{"compound": "(110)-oriented tetragonal dimanganese boride surface", "method": "r2SCAN meta-GGA", "remark": "on the second side of (110), nearest to Mn, at a higher saddle than the lowest, with the bond at 1.27 Å", "transition-state energy for splitting H2O in r2SCAN [eV]": -0.249}
{"compound": "(100)-oriented In3TeS3 surface", "space_group": "I-43m, no. 217", "method": "r2SCAN meta-GGA", "remark": "on (100), O next to In, H to Te, at a higher saddle than the lowest, with the bond at 1.79 Å", "transition-state energy for splitting H2O in r2SCAN [eV]": 0.649}